Calculated properties

| crystal | space group | system | functional | result |
|---|---|---|---|---|
| triclinic Rb<sub>3</sub>(NO<sub>2</sub>)Br<sub>2</sub> | P1, No. 1 | gap: HSE06, wavelength: 589, thickness: 500 | r2SCAN+rVV10 with independent particles and HSE06's gap, at long wavelengths | long-wavelength refractive index (IPA) 1.54; static birefringence Δn (IPA) 0.097 |
| monoclinic Al<sub>2</sub>Se<sub>3</sub> | Cc, No. 9 | - | DD-RSH-CAM with spin-orbit coupling | theoretical bandgap difference (lowest direct − fundamental, DD-RSH-CAM) 0.01 eV |
| tetragonal Ta<sub>2</sub>Zn | I4/mmm, No. 139 | spin-restricted | DFT (r2SCAN) | formation energy from the elements 0.10 eV atom⁻¹ |
| rhombohedral PbMgF<sub>6</sub> | R-3, No. 148 | - | DFT (r2SCAN) | ρ<sub>calc</sub> 5.23 g/cc; energy above the convex hull of competing phases -34 meV per atom; cohesive energy 3.98 eV atom⁻¹ |